{"compound": "amorphous InGaZnO4 cooled from the melt at 270 K/ps", "system": "H atom (neighbours Zn at 1.65 Å (which has 4 O), In at 1.88 Å (5 O); nearest O at 2.69 and 2.76 Å) at interstitial H (charge -1; as H on metal; nearest metals Zn at 1.6 Å, In at 1.9 Å, Zn at 2.9 Å, In at 3.1 Å and Ga at 3.2 Å)", "method": "LAK on r²SCAN geometries", "remark": "such values missed their lab check, which had only other elements; a learned potential made the glass; usually not the lowest form at this charge", "C_Q (e²qQ/h) of ²H [MHz]": 0.085, "quadrupolar asymmetry parameter ηQ": 0.04}
{"compound": "amorphous InGaZnO_x (In/Ga/Zn molar ratio 1/3/2)", "system": "H atom (of a hydroxyl; nearest O at 0.966 and 2.20 Å; its O has Ga at 1.89 Å (which has 4 O), Zn at 2.19 Å (5 O)) at interstitial H (charge -1; as a hydroxyl; nearest metals Ga at 2.4 Å, Zn at 2.7 Å, Ga at 2.9 Å, In at 3.1 Å and In at 3.2 Å)", "method": "r2SCAN meta-GGA", "remark": "such values missed their lab check, which had only other elements; a learned potential made the glass; metals trap two of the electrons, and in HSE06 such forms are almost never as stable as charge +1; includes a lasting rearrangement of the glass", "C_Q (e²qQ/h) of ²H [MHz]": 0.302, "quadrupolar asymmetry parameter ηQ": 0.04}
{"compound": "amorphous In-Ga-Zn oxide (In:Ga:Zn = 1:3:6)", "system": "H atom (of a hydroxyl; nearest O at 0.970 and 2.25 Å; its O has Zn at 1.98 Å (which has 4 O), In at 2.13 Å (5 O)) at an O vacancy holding two H (charge +2; as one H on metal and a hydroxyl; the missing O was bonded to 1 Ga and 3 Zn; nearest metals Ga at 1.8 Å, Zn at 2.1 Å, Zn at 2.3 Å, Zn at 2.8 Å and Zn at 3.3 Å)", "method": "HSE06 on r²SCAN geometries", "remark": "such values missed their lab check, which had only other elements; a learned potential made the glass; the structure isn't a minimum in HSE06", "C_Q (e²qQ/h) of ²H [MHz]": 0.286, "quadrupolar asymmetry parameter ηQ": 0.09}
{"compound": "amorphous In-Ga-O with In:Ga = 3:1", "system": "H atom (neighbours Ga at 1.61 Å (which has 3 O), In at 2.06 Å (5 O); nearest O at 2.55 and 2.69 Å) at an O vacancy holding one H (charge +1; as H on metal; the missing O was bonded to 1 In and 2 Ga; nearest metals Ga at 1.8 Å, Ga at 2.2 Å, In at 2.3 Å, In at 3.2 Å and Ga at 3.2 Å)", "method": "LAK on r²SCAN geometries", "remark": "such values missed their lab check, which had only other elements; a learned potential made the glass", "C_Q (e²qQ/h) of ²H [MHz]": 0.068, "quadrupolar asymmetry parameter ηQ": 0.34}
{"compound": "amorphous InGaZnO_x (In/Ga/Zn molar ratio 1/1/2)", "system": "H atom (neighbours Zn at 1.71 Å (which has 3 O), In at 1.91 Å (5 O); nearest O at 2.65 and 2.67 Å) at interstitial H (charge -1; as H on metal; nearest metals Zn at 1.7 Å, In at 1.9 Å, Zn at 3.2 Å, Ga at 3.3 Å and Ga at 3.3 Å)", "method": "HSE06 on r²SCAN geometries", "remark": "such values missed their lab check, which had only other elements; a learned potential made the glass; usually not the lowest form at this charge", "C_Q (e²qQ/h) of ²H [MHz]": 0.077, "quadrupolar asymmetry parameter ηQ": 0.04}
{"compound": "amorphous Ga-Zn-O with Ga:Zn = 2:1", "system": "H atom (neighbours Ga at 1.57 Å (which has 3 O), Zn at 1.88 Å (4 O); nearest O at 2.61 and 2.62 Å) at an O vacancy holding one H (charge +1; as H on metal; the missing O was bonded to 2 Ga and 1 Zn; nearest metals Ga at 1.8 Å, Zn at 2.0 Å, Ga at 2.5 Å, Zn at 3.1 Å and Ga at 3.3 Å)", "method": "LAK on r²SCAN geometries", "remark": "such values missed their lab check, which had only other elements; a learned potential made the glass", "C_Q (e²qQ/h) of ²H [MHz]": 0.099, "quadrupolar asymmetry parameter ηQ": 0.04}
{"compound": "amorphous In-Ga-Zn oxide (In:Ga:Zn = 2:2:1)", "system": "H atom (neighbours In at 1.75 Å (which has 4 O); nearest O at 2.45 and 2.70 Å) at interstitial H (charge -1; as H on metal; nearest metals In at 1.7 Å, Ga at 2.5 Å, Ga at 2.6 Å, Zn at 3.2 Å and Ga at 3.3 Å)", "method": "r2SCAN meta-GGA", "remark": "such values missed their lab check, which had only other elements; a learned potential made the glass; usually not the lowest form at this charge; includes a lasting rearrangement of the glass", "C_Q (e²qQ/h) of ²H [MHz]": 0.061, "quadrupolar asymmetry parameter ηQ": 0.10}
{"compound": "amorphous InGaZnO_x (In/Ga/Zn molar ratio 2/1/1)", "system": "H atom (of a hydroxyl; nearest O at 0.966 and 2.40 Å; its O has Ga at 1.89 Å (which has 4 O), In at 2.22 Å (6 O)) at interstitial H (charge +1; as a hydroxyl; nearest metals Ga at 2.5 Å, In at 2.7 Å, In at 3.0 Å, In at 3.3 Å and Zn at 3.5 Å)", "method": "LAK on r²SCAN geometries", "remark": "such values missed their lab check, which had only other elements; a learned potential made the glass", "C_Q (e²qQ/h) of ²H [MHz]": 0.298, "quadrupolar asymmetry parameter ηQ": 0.04}
{"compound": "amorphous In-Zn-O with In:Zn = 5:1", "system": "H atom (neighbours In at 1.91 Å (which has 5 O), In at 2.16 Å (4 O); nearest O at 2.82 and 2.97 Å) at an O vacancy holding one H (charge +1; as H on metal; the missing O was bonded to 3 In; nearest metals In at 2.1 Å, In at 2.3 Å, In at 2.5 Å, In at 3.1 Å and In at 3.2 Å)", "method": "LAK on r²SCAN geometries", "remark": "such values missed their lab check, which had only other elements; a learned potential made the glass", "C_Q (e²qQ/h) of ²H [MHz]": 0.050, "quadrupolar asymmetry parameter ηQ": 0.14}
{"compound": "amorphous In-Ga-O with In:Ga = 1:5", "system": "H atom (neighbours Ga at 1.60 Å (which has 4 O); nearest O at 2.48 and 2.54 Å) at interstitial H (charge -1; as H on metal; nearest metals Ga at 1.6 Å, In at 2.5 Å, Ga at 3.0 Å, Ga at 3.2 Å and Ga at 3.5 Å)", "method": "LAK on r²SCAN geometries", "remark": "such values missed their lab check, which had only other elements; a learned potential made the glass; usually not the lowest form at this charge", "C_Q (e²qQ/h) of ²H [MHz]": 0.066, "quadrupolar asymmetry parameter ηQ": 0.25}
{"compound": "amorphous InGaZnO_x (In/Ga/Zn molar ratio 4/1/1)", "system": "H atom (neighbours In at 1.83 Å (which has 4 O), Zn at 2.11 Å (4 O); nearest O at 2.58 and 2.59 Å) at interstitial H (charge -1; as H on metal; nearest metals In at 1.8 Å, Zn at 2.1 Å, In at 2.6 Å, Zn at 2.8 Å and In at 3.0 Å)", "method": "LAK on r²SCAN geometries", "remark": "such values missed their lab check, which had only other elements; a learned potential made the glass; usually not the lowest form at this charge", "C_Q (e²qQ/h) of ²H [MHz]": 0.052, "quadrupolar asymmetry parameter ηQ": 0.14}
{"compound": "amorphous In-Zn-O with In:Zn = 1:1", "system": "H atom (neighbours Zn at 1.61 Å (which has 3 O), Zn at 1.91 Å (4 O); nearest O at 2.67 and 2.73 Å) at an O vacancy holding two H (charge 0; as two H on metals; the missing O was bonded to 2 In and 1 Zn; nearest metals Zn at 1.9 Å, In at 2.0 Å, In at 2.1 Å, In at 3.1 Å and In at 3.4 Å)", "method": "HSE06 on r²SCAN geometries", "remark": "such values missed their lab check, which had only other elements; a learned potential made the glass; includes a lasting rearrangement of the glass", "C_Q (e²qQ/h) of ²H [MHz]": 0.052, "quadrupolar asymmetry parameter ηQ": 0.54}